r2SCAN predicts that AgCd$_{3}$ in I4/mmm has a degree of current spin polarization (negative when minority-spin dominated) of 0.00 %, a minimum plasma energy ħω_p over all directions of 8.30 eV, a maximum plasma frequency over all directions of 8.67 eV, a resistivity × mean free path (ρλ) of 9.4 10⁻¹⁶ Ω m², a best-axis ρλ product of 9.3 10⁻¹⁶ Ω m² and a product of bulk resistivity and mean free path along the least favourable axis of 9.7 10⁻¹⁶ Ω m².

r2SCAN gives NbW$_{3}$ in R-3m a degree of current spin polarization (negative when minority-spin dominated) of 0.00 %, a minimum plasma energy ħω_p over all directions of 6.71 eV, a maximum plasma frequency over all directions of 6.92 eV, a resistivity × mean free path (ρλ) of 9.7 10⁻¹⁶ Ω m², a best-axis ρλ product of 9.2 10⁻¹⁶ Ω m² and a product of bulk resistivity and mean free path along the least favourable axis of 10.0 10⁻¹⁶ Ω m².

r2SCAN gives Ga4Si in I4/m a degree of current spin polarization (negative when minority-spin dominated) of 0.00 %, a minimum plasma energy ħω_p over all directions of 10.96 eV, a maximum plasma frequency over all directions of 11.20 eV, a resistivity × mean free path (ρλ) of 6.3 10⁻¹⁶ Ω m², a best-axis ρλ product of 6.2 10⁻¹⁶ Ω m² and a product of bulk resistivity and mean free path along the least favourable axis of 6.3 10⁻¹⁶ Ω m².

r2SCAN predicts that β-AuTi$_{3}$ has a degree of current spin polarization (negative when minority-spin dominated) of 0.00 %, a minimum plasma energy ħω_p over all directions of 2.56 eV, a maximum plasma frequency over all directions of 2.56 eV, a resistivity × mean free path (ρλ) of 17.5 10⁻¹⁶ Ω m², a best-axis ρλ product of 17.5 10⁻¹⁶ Ω m² and a product of bulk resistivity and mean free path along the least favourable axis of 17.5 10⁻¹⁶ Ω m².

r2SCAN gives ordered Ga$_{0.2}$Al$_{0.8}$ in I4/m a degree of current spin polarization (negative when minority-spin dominated) of 0.00 %, a minimum plasma energy ħω_p over all directions of 11.41 eV, a maximum plasma frequency over all directions of 11.51 eV, a resistivity × mean free path (ρλ) of 5.8 10⁻¹⁶ Ω m², a best-axis ρλ product of 5.8 10⁻¹⁶ Ω m² and a product of bulk resistivity and mean free path along the least favourable axis of 5.9 10⁻¹⁶ Ω m².

r2SCAN predicts that C14 Os$_{2}$Pr has a degree of current spin polarization (negative when minority-spin dominated) of 0.00 %, a minimum plasma energy ħω_p over all directions of 3.76 eV, a maximum plasma frequency over all directions of 3.84 eV, a resistivity × mean free path (ρλ) of 11.8 10⁻¹⁶ Ω m², a best-axis ρλ product of 11.4 10⁻¹⁶ Ω m² and a product of bulk resistivity and mean free path along the least favourable axis of 12.0 10⁻¹⁶ Ω m².

r2SCAN predicts that F$_{3}$O$_{3}$Ta$_{2}$ in R-3m has a degree of current spin polarization (negative when minority-spin dominated) of 0.00 %, a minimum plasma energy ħω_p over all directions of 2.94 eV, a maximum plasma frequency over all directions of 3.76 eV, a resistivity × mean free path (ρλ) of 19.8 10⁻¹⁶ Ω m², a best-axis ρλ product of 17.9 10⁻¹⁶ Ω m² and a product of bulk resistivity and mean free path along the least favourable axis of 25.3 10⁻¹⁶ Ω m².

r²SCAN+rVV10 predicts that AsSeY$_{2}$ in P4/mmm has a degree of current spin polarization (negative when minority-spin dominated) of 0.00 %, a square root of the Fermi-surface average of v_F² of 8.40 10⁵ m/s, a minimum plasma energy ħω_p over all directions of 4.78 eV, a resistivity × mean free path (ρλ) of 17.9 10⁻¹⁶ Ω m², a best-axis ρλ product of 17.5 10⁻¹⁶ Ω m² and a product of bulk resistivity and mean free path along the least favourable axis of 18.1 10⁻¹⁶ Ω m².

r2SCAN gives ordered Ta$_{0.75}$Nb$_{0.25}$C in Pm-3m a degree of current spin polarization (negative when minority-spin dominated) of 0.00 %, a minimum plasma energy ħω_p over all directions of 7.94 eV, a maximum plasma frequency over all directions of 7.94 eV, a resistivity × mean free path (ρλ) of 7.3 10⁻¹⁶ Ω m², a best-axis ρλ product of 7.3 10⁻¹⁶ Ω m² and a product of bulk resistivity and mean free path along the least favourable axis of 7.3 10⁻¹⁶ Ω m².

r2SCAN gives half-Heusler CoNbSb in F-43m a degree of current spin polarization (negative when minority-spin dominated) of 96 %, a minimum plasma energy ħω_p over all directions of 3.02 eV, a maximum plasma frequency over all directions of 3.02 eV, a resistivity × mean free path (ρλ) of 14.2 10⁻¹⁶ Ω m², a best-axis ρλ product of 14.2 10⁻¹⁶ Ω m² and a product of bulk resistivity and mean free path along the least favourable axis of 14.2 10⁻¹⁶ Ω m².

r2SCAN gives Hf$_{3}$MgN$_{4}$ in Pm-3m a degree of current spin polarization (negative when minority-spin dominated) of 0.00 %, a minimum plasma energy ħω_p over all directions of 6.71 eV, a maximum plasma frequency over all directions of 6.71 eV, a resistivity × mean free path (ρλ) of 12.8 10⁻¹⁶ Ω m², a best-axis ρλ product of 12.8 10⁻¹⁶ Ω m² and a product of bulk resistivity and mean free path along the least favourable axis of 12.8 10⁻¹⁶ Ω m².

r²SCAN+rVV10 predicts that Ag$_{2}$Sn in P-3m1 has a degree of current spin polarization (negative when minority-spin dominated) of 0.00 %, a square root of the Fermi-surface average of v_F² of 12.86 10⁵ m/s, a minimum plasma energy ħω_p over all directions of 7.25 eV, a resistivity × mean free path (ρλ) of 10.2 10⁻¹⁶ Ω m², a best-axis ρλ product of 9.5 10⁻¹⁶ Ω m² and a product of bulk resistivity and mean free path along the least favourable axis of 12.0 10⁻¹⁶ Ω m².

r2SCAN gives Ga$_{3}$Ir$_{2}$ in Pbcn a degree of current spin polarization (negative when minority-spin dominated) of 0.00 %, a minimum plasma energy ħω_p over all directions of 2.09 eV, a maximum plasma frequency over all directions of 3.13 eV, a resistivity × mean free path (ρλ) of 28.7 10⁻¹⁶ Ω m², a best-axis ρλ product of 19.6 10⁻¹⁶ Ω m² and a product of bulk resistivity and mean free path along the least favourable axis of 38.7 10⁻¹⁶ Ω m².

r2SCAN predicts that rock-salt InSe in Fm-3m has a degree of current spin polarization (negative when minority-spin dominated) of 0.00 %, a minimum plasma energy ħω_p over all directions of 6.53 eV, a maximum plasma frequency over all directions of 6.53 eV, a resistivity × mean free path (ρλ) of 10.9 10⁻¹⁶ Ω m², a best-axis ρλ product of 10.9 10⁻¹⁶ Ω m² and a product of bulk resistivity and mean free path along the least favourable axis of 10.9 10⁻¹⁶ Ω m².

r²SCAN+rVV10 gives AsO$_{6}$PbSi in P312 a degree of current spin polarization (negative when minority-spin dominated) of 0.00 %, a square root of the Fermi-surface average of v_F² of 4.23 10⁵ m/s, a minimum plasma energy ħω_p over all directions of 2.58 eV, a resistivity × mean free path (ρλ) of 23.8 10⁻¹⁶ Ω m², a best-axis ρλ product of 17.1 10⁻¹⁶ Ω m² and a product of bulk resistivity and mean free path along the least favourable axis of 29.4 10⁻¹⁶ Ω m².

r²SCAN+rVV10 predicts that LiMg$_{3}$Y$_{4}$ in Pmmm has a degree of current spin polarization (negative when minority-spin dominated) of 0.00 %, a square root of the Fermi-surface average of v_F² of 2.78 10⁵ m/s, a minimum plasma energy ħω_p over all directions of 2.87 eV, a resistivity × mean free path (ρλ) of 15.8 10⁻¹⁶ Ω m², a best-axis ρλ product of 15.1 10⁻¹⁶ Ω m² and a product of bulk resistivity and mean free path along the least favourable axis of 17.2 10⁻¹⁶ Ω m².

r²SCAN+rVV10 predicts that HgMgSn in F-43m has a degree of current spin polarization (negative when minority-spin dominated) of 0.00 %, a square root of the Fermi-surface average of v_F² of 9.94 10⁵ m/s, a minimum plasma energy ħω_p over all directions of 4.63 eV, a resistivity × mean free path (ρλ) of 23.5 10⁻¹⁶ Ω m², a best-axis ρλ product of 23.5 10⁻¹⁶ Ω m² and a product of bulk resistivity and mean free path along the least favourable axis of 23.5 10⁻¹⁶ Ω m².

r²SCAN+rVV10 gives Nb$_{8}$NiPTe$_{8}$ in P2$_{1}$2$_{1}$2 a degree of current spin polarization (negative when minority-spin dominated) of 0.00 %, a square root of the Fermi-surface average of v_F² of 2.50 10⁵ m/s, a minimum plasma energy ħω_p over all directions of 0.51 eV, a resistivity × mean free path (ρλ) of 42.0 10⁻¹⁶ Ω m², a best-axis ρλ product of 15.2 10⁻¹⁶ Ω m² and a product of bulk resistivity and mean free path along the least favourable axis of 392.7 10⁻¹⁶ Ω m².

r2SCAN predicts that Rh$_{4}$ScZn$_{3}$ in R-3m has a degree of current spin polarization (negative when minority-spin dominated) of 0.00 %, a minimum plasma energy ħω_p over all directions of 5.12 eV, a maximum plasma frequency over all directions of 5.28 eV, a resistivity × mean free path (ρλ) of 10.9 10⁻¹⁶ Ω m², a best-axis ρλ product of 10.8 10⁻¹⁶ Ω m² and a product of bulk resistivity and mean free path along the least favourable axis of 11.2 10⁻¹⁶ Ω m².

r2SCAN predicts that Al$_{3}$La$_{4}$ in P6/mmm has a degree of current spin polarization (negative when minority-spin dominated) of 0.00 %.